Computed values

[HSE06] an O vacancy with 2 N in place of 2 O beside it near the interface of amorphous Al2O3 on amorphous InGa3Zn2O8, 0.7 Å into the amorphous Al2O3 from interface 1 (remark: one site in one model; shallow levels aren't counted; includes a wider rearrangement of the stack): equilibrium charge state for E_F = E_VBM of a-InGa3Zn2O8 = 4 e, q(E_F = E_CBM), a-InGa3Zn2O8 = 0.00 e
[TASK] W on Hf's site near the interface of amorphous HfO2 on amorphous InGa3Zn2O8, 0.6 Å into the amorphous HfO2 from interface 2, at a site bonded to 6 O (remark: one site in one model; shallow levels aren't counted): equilibrium charge state for E_F = E_VBM of a-InGa3Zn2O8 = 2 e, q(E_F = E_CBM), a-InGa3Zn2O8 = 1 e